Calculated properties

Formula; Space group; Method; Result
Pt₃CrTe₈; C2/m; r2SCAN+rVV10; N(EF) with SOC 0.20 per eV per atom
MnTa₆C₃S₆; C2/m; r2SCAN; "N(EF) with SOC 0.24 per eV per atom; spin-orbit-corrected cohesive energy E_coh 6.60 eV atom⁻¹"
Fe₂WAl; P4/mmm; r2SCAN; "N(EF) with SOC 0.40 per eV per atom; spin-orbit-corrected cohesive energy E_coh 5.13 eV atom⁻¹"
Ba₂AgAu₇; P-4m2; r2SCAN; N(EF) with SOC 0.25 per eV per atom
CoIr₂; P-62m; r2SCAN; "N(EF) with SOC 1.02 per eV per atom; spin-orbit-corrected cohesive energy E_coh 5.73 eV atom⁻¹"
CaGaSn; P63/mmc; r2SCAN; N(EF) with SOC 0.10 per eV per atom
NiCo2Te4; Fd-3m; r2SCAN; N(EF) with SOC 0.32 per eV per atom
Sr₂Ge₂Bi; Cmmm; r2SCAN+rVV10; N(EF) with SOC 0.45 per eV per atom